DFT results

Q: What does r2SCAN on r2SCAN+rVV10 geometries give for the adsorbed product of the step H2 → H* + H* (H2 dissociates at a bond to H) on bare TiO<sub>2</sub> rutile (110) surface (adsorbed at a surface density of 0.87 × 10¹⁴ per cm²) (remark: the product may have lower forms)?
A: The shift of the vacuum level by the adsorbate (relative to the adsorbate-free surface) is -0.15 eV.

Q: What does rev-vdW-DF2 give for *HfBr<sub>2</sub> → *HfBr + *Br on the Hf/N-terminated HfN(100) facet (remark: this method missed its lab check)?
A: The activation barrier from the adsorbed reactant is 1.11 eV.

Task: estimate the DFT (r2SCAN) result for a Ga atom (with a share of the trapped electrons; neighbours O at 1.91, 1.93 and 1.96 Å; nearest metal Zn at 2.37 Å; 2.37 Å from the defect) at an O vacancy holding one H (charge -1; as H on metal; the missing O was bonded to 2 Ga and 1 Zn; nearest metals Zn at 1.8 Å, Ga at 1.8 Å, Ga at 2.4 Å, Ga at 3.0 Å and Ga at 3.2 Å) in Ga-Zn-O in the amorphous phase (Ga:Zn at. ratio 2:1) (remark: a learned potential made the glass; it may ionize in a larger cell; metals trap two of the electrons).
Answer: gain of s electrons in the atom's sphere (relative to the same atom without the defect) 0.14

Q: What does DFT (r2SCAN) give for Ta on Hf's site in HfZrO4 in Pc (net spin 1 μB at charge -2 and 0 μB at charge -3) (remark: one charge is never the lowest (negative U); a lower electronic state was found; the carrier changes its orbital on the way; such barriers missed their lab check, and real ones can be far lower)?
A: The classical capture barrier from the configuration-coordinate curves (electron capture at charge -2) is 0.28 eV and the Marcus capture barrier (electron capture at charge -2) is 0.15 eV.